We ran vdW-DF3-opt2 on PdNb2S4Se2 in C2/m, No. 12 and found that its volume is 20.0 Å³ per atom.
We ran SevenNet-l3i5 (machine-learned potential) on Pt12CoNi2 in I4/m, No. 87 and found that its shear modulus (Hill average) is 69.90 GPa, its Young's modulus (Hill average) is 192.5 GPa, its elastic constant C11 is 337.0 GPa, its elastic constant C12 is 212.9 GPa, its elastic constant C13 is 235.9 GPa and its elastic constant C33 is 310.8 GPa.
We ran DFT-r2SCAN on the (100) surface plane of Ti2Ir in I4/mmm, No. 139 (t_film = 6.1 Å) and found that its work function is 3.74 eV.
We ran DFT-r2SCAN on CuSi2P3 in Cm, No. 8 and found that its lattice constant a is 6.432 Å, its lattice constant b is 11.03 Å and its lattice constant c is 3.682 Å.
We ran DFT-r2SCAN on Cu substituting for Ag in Ag4Zn in C2/m (1 in 24) and found that its lattice constant a is 8.998 Å, its lattice constant b is 4.061 Å, its lattice constant c is 6.383 Å, its mean distance from the doped site to its 12 nearest neighbours is 2.804 Å and its change in volume per atom is -1.137 %.
When the (101) surface plane of plutonium ditelluride in P4/nmm, No. 129 (t_film = 7.8 Å) is calculated with DFT (LDA), the density of states within about 0.2 eV of the Fermi level is 2.834 states/eV per atom, the spin polarisation near the Fermi level is 99.21 % and the largest spin moment on one atom is 5.001 μB.
When the (101) surface plane of scheelite strontium tungstate (t_film = 4.9 Å) is calculated with HISS, the ionization potential is 8.65 eV.
When the Ga_Zn defect in CdSnZnO3 in P21/m, No. 11 (1-in-4 replacement) is calculated with HSE06+D3(BJ) (remark: doubtful: it includes the strain energy of another functional's geometry), the substitution energy is -0.11 eV.
When La3YO6 in Cm, No. 8 is calculated with DFT-r2SCAN, the energy of mixing from La2O3 and Y2O3 in the P-3m1 structure is 19.90 meV/atom.
We ran DFT-r2SCAN on Ru2ZnO6 in P42/mnm, No. 136 and found that its lattice constant a is 4.537 Å, its lattice constant c is 9.155 Å, its density is 6.407 g/cm³, its mean distance to the nearest neighbour is 1.919 Å and its shortest distance between two atoms is 1.890 Å.
When CaMgAg4Au in I-4m2 is calculated with DFT-r2SCAN, the density of states within about 0.4 eV of the Fermi level is 0.365 states/eV per atom and the energy of mixing from CaMgAg5 and CaMgAu5 in the I-4m2 structure is 1.746 meV/atom.
When the Au_Pt defect in Pt2PdSi4 in R-3m, No. 166 (1-in-8 replacement) is calculated with optB86b-vdW (remark: doubtful: it includes the strain energy of another functional's geometry), the substitution energy is 1.74 eV.